First-principles data

Calculations on monoclinic ordered Al0.75Ga0.25Se0.5S0.5 (space group Cm) with SCAN+rVV10 yield a computed band gap of 1.7 eV.
Calculations on As on the Ge site (AsGe) (site 2 of 2) in tetragonal ordered Ba0.5Ca0.5RhGe (space group P4mm) (sublattice concentration 1/8) with r²SCAN (remark: doubtful: the average over energy may be far from the value at the Fermi level itself, and can even change the other way) yield an average DOS within approximately ±0.4 eV of the Fermi level of 0.474 states/eV per atom.